the reaction MoOF4* → MoF4* + O* on Mo(110) precovered with 10.7 O per nm², 1.12 nm² cell / RPBE//rev-vdW-DF2 (remark: the layer has a lower arrangement that the search missed; the layer rearranges into a higher form than its reference, and a lower one may exist) / saddle-point energy with respect to the gaseous reactant: 1.19 eV / change in transition-state energy from the clean surface, with both energies relative to the gas: 3.10 eV
(0001) face of wurtzite-structure ZnO after hydroxylation, carrying 5.6 OH bridges per nm², surface Zn atom (bonded to 3 O, and to O of the adsorbate; 1.5 Å below the adsorbate-free surface's top heavy atom) beside the adsorbed product of the step O-Sn(iPr)(NMe2)2* + H2O → O-Sn(iPr)(NMe2)(OH)* + HNMe2 (earlier: Sn(iPr)(NMe2)3 binds at O-H and loses NMe2 as HNMe2), at a coverage of 0.92/nm² / PBEsol ΔSCF on r²SCAN+rVV10 geometries (remark: its lab check passed, but had no case like this; the slab has an unscreened polarization field; the slab's own field lowers the top's lines by roughly 0.2 eV against the substrate's; its calibration, in a metal, may not carry over; the product may have lower forms) / binding energy E$_b$ of the zinc 2p3/2 level with respect to the vacuum level of the surface without adsorbates (calibrated to one measured line): 1023.99 eV